Computed values

With r²SCAN, we obtain for hexagonal ThAuSi (space group P-6m2) a calculated band gap with spin-orbit coupling of 0.00 eV.
Calculations on monoclinic La₄P₂TeS (space group P2/m) with r2SCAN+rVV10 yield a calculated band gap with spin-orbit coupling of 0.00 eV.
Calculations on K3Cr2HfSe6 (space group C2/m) with r2SCAN+rVV10 yield a calculated band gap with spin-orbit coupling of 0.00 eV.
With r2SCAN+U, we obtain for orthorhombic MnGa₂SbO₈ (space group Cmmm) a calculated band gap with spin-orbit coupling of 0.00 eV.
Calculations on tetragonal Ca₂Au₄Ga₃Bi (space group P-4m2) with r²SCAN yield a calculated band gap with spin-orbit coupling of 0.00 eV.
Calculations on tetragonal AgAu₂Te₄ (space group I4₁/a) with r2SCAN+rVV10 yield a calculated band gap with spin-orbit coupling of 0.00 eV.
Calculations on triclinic Sr₅Pa₅O₁₈ (space group P-1) with r²SCAN yield a calculated band gap with spin-orbit coupling of 0.00 eV.
Calculations on orthorhombic Y₄CoPt₃ (space group Pmm2) with r²SCAN yield a calculated band gap with spin-orbit coupling of 0.00 eV.
Calculations on tetragonal MgIn₂Sn₂ (space group P4/mbm) with r²SCAN yield a calculated band gap with spin-orbit coupling of 0.00 eV.
With r²SCAN, we obtain for tetragonal YPt₂GaGe (space group P4/nmm) a calculated band gap with spin-orbit coupling of 0.00 eV.
With r²SCAN, we obtain for orthorhombic V₂ReSi (space group Ama2) a calculated band gap with spin-orbit coupling of 0.00 eV.
With r²SCAN, we obtain for Au6Zn7 (space group R-3m) a calculated band gap with spin-orbit coupling of 0.00 eV.